First-principles data

Within LDA, BaSr5O2S4 in Cm, no. 8 (remark: doubtful: it includes the strain energy of another functional's geometry) is found to have a ΔE_mix vs. P-3m1 Ba3OS2 and P-3m1 Sr3OS2 of 2.423 meV atom⁻¹.